ScTaGe4 in F222; LDA; density of states within about 0.2 eV of the Fermi energy 0.355 states/eV per atom
NiMo in P-6m2, cell parameters taken from NiFe; rev-vdW-DF2; density of states within about 0.2 eV of the Fermi energy 0.735 states/eV per atom; mean Fermi velocity ⟨v_F⟩ 5.947 10⁵ m/s; maximum spin magnetic moment on a single atom 0.000 Bohr magnetons
VNiF in R3m; PBEsol; density of states within about 0.2 eV of the Fermi energy 0.901 states/eV per atom; mean Fermi velocity ⟨v_F⟩ 2.779 10⁵ m/s
HfTiNb2Si4 in Pm, (100) plane strained biaxially by +0.75%; r2SCAN; density of states within about 0.2 eV of the Fermi energy 0.467 states/eV per atom; E_strain 1.722 meV/atom; average in-plane normal stress (+ tensile, − compressive) 2.529 GPa